r2SCAN meta-GGA gives LaPS (Pnma, orthorhombic) (+3% uniaxial strain along [100], other dimensions held) a calculated min. direct gap of 0.757 eV.

HSE06 hybrid DFT predicts that Nb3MoRu2 (P4/mmm, tetragonal) (+2% biaxial strain in the (001) plane) (remark: doubtful) has a density of electronic states g(E) within roughly 0.2 eV on either side of the Fermi level of 0.536 states/eV per atom.